Compound	Space group	System	Functional	Remark	Result
gas-phase dissociative electron attachment e⁻ + TaCl2(OEt) → TaCl2 + OEt⁻	-	-	r2SCAN-D4//ωB97X-D3(BJ)	not checked against measurements; a ground state's spin is unsure	thermochemical reaction threshold ΔE(0 K) 3.43 eV
iridium monosilicide (IrSi)	Pnma	H diffusing interstitially, fastest diffusion direction [010], 1 bar H2, dilute limit assumed, tunneling and compound formation neglected	PBEsol + harmonic transition-state theory on rescaled r2SCAN geometries and vibrations	not checked against measurements	log10 P (permeability in atoms/m/s, T = 100 °C) 7.3; log10 P (permeability in atoms/m/s, T = 400 °C) 12.6; log10 P (permeability in atoms/m/s, T = 800 °C) 15.1
the aqueous cleavage of the Si-Si bond of SiH(OSiH3)2-SiH3 (a cluster model of silicon's native oxide) by HF2⁻	-	3 further explicit waters, etchant at 1 mol/L, associative path	ωB97M-V/SMD//B3LYP-D4	this method missed its lab check; no saddle was found, so a constrained structure stands in for it	TS1 electronic energy relative to infinitely separated reactants (Si-F bond forming, H transferring) -5.0 kJ mol⁻¹; ΔEel(TS2, Si–Si cleavage) vs. separated reactants -9.8 kJ mol⁻¹
pseudomorphic V on Pd(100)	-	2 monolayers	r2SCAN+rVV10	the slab's magnetism may be an artefact	work function Φ 3.63 eV; shortest distance between the first layer and substrate Pd atoms 2.63 angstrom; QTAIM (Bader) charge per atom of the first layer 0.50 e; abs(μ_spin) per atom (Hirshfeld, top layer) 2.18 Bohr magnetons; first moment of the top layer's d-projected DOS relative to EF 0.61 eV